{"formula": "L10 NiFe", "sg": "P4/mmm", "case": "(1 1 0) surface plane, 5.2 Å thick", "xc": "PBEsol", "magnetic moment per atom [μB per atom]": 1.8}
{"formula": "CoPd", "sg": "R-3m", "case": "(11-20) surface, 9.4 Å film", "xc": "PBE", "magnetic moment per atom [μB per atom]": 1.1}
{"formula": "intermetallic Fe₂CoNi", "sg": "Imm2", "case": "(1 0 0) surface plane, 3.7 Å thick", "xc": "PBE", "magnetic moment per atom [μB per atom]": 2.1}
{"formula": "NiPt", "case": "(100) film, about 9 Å thick ({111} on the underlying cubic axes), with Cu for the outermost Pt", "xc": "LDA", "magnetic moment per atom [μB per atom]": 0.4}
{"formula": "H₄Pb₂CuO₄BrCl", "sg": "P4mm", "xc": "PBEsol", "magnetic moment per atom [μB per atom]": 0.1}
{"formula": "intermetallic Fe₃Ag", "sg": "Pm-3m", "xc": "PBEsol", "magnetic moment per atom [μB per atom]": 1.9}
{"formula": "intermetallic CoNiCu", "sg": "C2/m", "case": "(1 0 0) surface plane, 12.2 Å thick", "xc": "LDA", "magnetic moment per atom [μB per atom]": 0.7}
{"formula": "intermetallic VCoCuAl", "sg": "P4mm", "case": "(1 1 0) surface plane, 3.9 Å thick", "xc": "PBE", "magnetic moment per atom [μB per atom]": 0.0}
{"formula": "titanium ruthenium oxide (TiRuO₄)", "case": "slab model of the (010) surface, ~13 Å thick ({110} of the parent tetragonal lattice)", "xc": "PBEsol", "magnetic moment per atom [μB per atom]": 0.1}
{"formula": "chromium arsenide (CrAs)", "sg": "Pnma", "lab value": "CrAs (zincblende, F-43m): saturation moment per atom 1.5 μB (film, 300 K, epitaxial on GaAs(001), field in plane, SQUID magnetometry)", "xc": "r²SCAN", "magnetic moment per atom [μB per atom]": 1.4}
{"formula": "ramsdellite MnO2", "sg": "Pnma", "case": "(100) surface, 9.0 Å film", "xc": "LDA", "remark": "not the ground state", "magnetic moment per atom [μB per atom]": 1.0}
{"formula": "B2 CoFe", "sg": "Pm-3m", "case": "(110) surface, 8.0 Å film", "xc": "PBEsol", "magnetic moment per atom [μB per atom]": 2.3}
{"formula": "manganese aluminum antimonide (Mn₂AlSb)", "case": "slab model of the (100) surface, film thickness ~10 Å, plane indexed on the ordered lattice, Bi replacing the outermost Sb atoms", "xc": "r²SCAN", "magnetic moment per atom [μB per atom]": 1.6}
{"formula": "strontium cobalt phosphide (SrCo₂P₂)", "sg": "I4/mmm", "case": "(1 0 1) surface plane, 10.6 Å thick", "xc": "PBEsol", "magnetic moment per atom [μB per atom]": 0.0}
{"formula": "intermetallic Pd₂Ni₅", "sg": "C2/m", "case": "(1 0 0) surface plane, 12.0 Å thick", "xc": "PBEsol", "magnetic moment per atom [μB per atom]": 0.6}
{"formula": "intermetallic Mn₃Sn", "sg": "P6₃/mmc", "xc": "PBE", "magnetic moment per atom [μB per atom]": 1.2}